Calculated properties

r²SCAN run on tetragonal molybdenum monoboride finished: rigidity modulus = 217 GPa, modulus of elasticity = 533 GPa; vs expt.: Young's modulus 345 GPa (α, 298 K)
derived from AMSET without the carriers' screening of phonons (r²SCAN's bands fitted to HSE06's, with spin-orbit coupling), and from the phonons' Boltzmann equation (r²SCAN) run on In₂MgCu₂S₅ (Cm, #8) finished: maximum p-type thermoelectric figure of merit at 600 K (κ_L scaled from 300 K) = 0.133
AMSET without the carriers' screening of phonons (r²SCAN's bands fitted to HSE06's, with spin-orbit coupling) run on In₄Se₃S (P6₃mc, #186) finished: polar optical phonon (POP) fraction of intrinsic electron scattering at 300 K = 97 %, ratio of the maximum n-type power factor along the best axis to the worst-axis power factor at the same carrier concentration (AMSET, 300 K) = 1.2, n-type PF_max at 300 K (AMSET, best axis) = 4.2 μW/(cm K²), σ (AMSET, n_e = 10¹⁹ cm⁻³, T = 300 K) = 345 S/cm, electron mobility at n = 10¹⁹ cm⁻³ and 300 K (AMSET) = 215 cm² V⁻¹ s⁻¹
r²SCAN run on cadmium stannate (Cd₂SnO₄) (Pbam, #55), (010) surface plane finished: γ_surf = 1.09 J m⁻²
PBEsol, harmonic run on BaAu3Si (P4/nmm) finished: lowest zone-centre optic phonon wavenumber calculated with PBEsol (negative when imaginary) = 13 cm⁻¹, ω_max(Γ) (PBEsol, no NAC) = 317 cm⁻¹, lowest cell-doubling zone-boundary phonon frequency from PBEsol (imaginary frequencies given as negative) = -22 cm⁻¹, most negative phonon frequency (PBEsol, 0 if no imaginary modes) = -22 cm⁻¹, PBEsol highest phonon frequency ω_max = 321 cm⁻¹
r²SCAN run on ZrCuSiAs-type MnLaAsO (101) surface (P4/nmm, #129) finished: γ_surf = 1.00 J m⁻²
an optimally tuned hybrid (PBE-based, with a spin-orbit correction) run on ZrBa₄O₆ (R3̄c, #167) finished: calculated band gap indirectness (E_dir − E_g) from the optimally tuned hybrid = 0.00 eV
r²SCAN run on Ti₅HfN₅ (201̄) surface (C2/m, #12) finished: γ_surf = 1.71 J m⁻²
Boltzmann equation in the hybrid HSE06 run on ScAsTe (Pnma, #62) finished: HSE06 BTE fraction of phonon thermal conductivity arising from intermode tunneling at 300 K = 3.23 %, κ_L anisotropy (max/min) at 300 K from the HSE06 phonon BTE = 1.59, smallest principal value of the lattice thermal conductivity tensor at 300 K (HSE06) = 4.07 W/(m·K), mode-averaged relative phonon linewidth ⟨Γ/ω⟩ (HSE06 + BTE, 300 K) = 0.98 %, HSE06-BTE ⟨κ_l⟩ at 300 K = 5.13 W/(m·K)
r²SCAN run on MnSrTeO₆ (P312, #149) finished: enthalpy of formation = -2.05 eV/atom
r²SCAN run on Be₂Co₃Tm (P6/mmm, #191) finished: calculated density = 8.24 g/cc, signed distance to the hull of all other phases (positive above) = -11 meV per atom, D(E_F) = 0.42 per eV per atom
r²SCAN run on Ir₂Lu (Fd3̄m, #227) finished: bulk modulus K = 226 GPa